Crystal, Case, Method, Bond distance R(Re–Cl) [Å], Shortest bond length from Re to oxo [Å], Longest bond length from Re to oxo [Å], Shortest rhenium–water bond length [Å], Length of the longest rhenium–water bond [Å]
[ReO₃Cl(H₂O)₂](aq), "distorted octahedral, S = 0", B3LYP-D4/C-PCM with no outer waters, 2.447, 1.710, 1.722, 2.287, 2.293